## Sc$_4$P$_3$N (Pm$\bar{3}$m)
RPA@r2SCAN results
energy of formation: -1.45 eV per atom

## Ta2ZrMoC4 (Pmmm)
PET-OMat-S (machine-learned potential) results
energy of formation: -0.54 eV per atom

## Pt$_2$S$_2$SeTe (P3m1)
rVV10 results
energy of formation: -0.35 eV per atom

## SnTaNbO$_6$ (Cm)
HSE06 results
energy of formation: -2.45 eV per atom

## Mg2Ru3In (Cmmm)
optB88-vdW results
remark: doubtful: it includes the strain energy of another functional's geometry
energy of formation: 0.15 eV per atom

## ScZrV$_2$Bi$_2$ (I4mm)
LDA results
energy of formation: -0.20 eV per atom

## NaRhSe$_2$ (R3m)
PBEsol results
energy of formation: -0.68 eV per atom

## HfGeO4 (C2/m)
TM results
remark: doubtful: it includes the strain energy of another functional's geometry
energy of formation: -2.59 eV per atom

## Au$_2$Cu$_2$TiS$_4$ (I$\bar{4}$2m)
r2SCAN results
energy of formation: -0.54 eV per atom

## SrZnAgSn$_2$ (I$\bar{4}$m2)
r2SCAN results
energy of formation: -0.39 eV per atom

## Mg$_3$Rh$_2$Cu (Cmmm)
HSE06 results
energy of formation: -0.53 eV per atom

## MgCu$_2$SiS$_2$Se$_2$ (Fmm2)
optB88-vdW results
energy of formation: -0.70 eV per atom

## YHfPt$_4$Zn$_2$ (P$\bar{6}$m2)
HSE06 results
remark: doubtful: it includes the strain energy of another functional's geometry
energy of formation: -1.06 eV per atom

## TlGaPAs (R3m)
LAK results
remark: doubtful: it includes the strain energy of another functional's geometry
energy of formation: -0.09 eV per atom

## Rb$_3$SbF$_6$ (R3)
optB86b-vdW results
energy of formation: -2.75 eV per atom

## Hf$_3$AgGa$_2$ (P4/mmm)
PET-OMat-S (machine-learned potential) results
energy of formation: -0.27 eV per atom